Computed values

| formula | symmetry | system | functional | remark | direct multiphonon-emission cross section for conduction-band electron capture at 300 K, q = 0 [cm²] |
|---|---|---|---|---|---|
| zinc-blende GaAs | F-43m | interstitial Au, net spin 1 μB at charge 0 and 0 μB at charge -1, in a metastable form at charge -1 | r2SCAN + one-dimensional multiphonon theory with HSE06 coupling | one charge is never the lowest (negative U); such values missed their lab check badly, and real capture can be far faster | 7.4e-16 |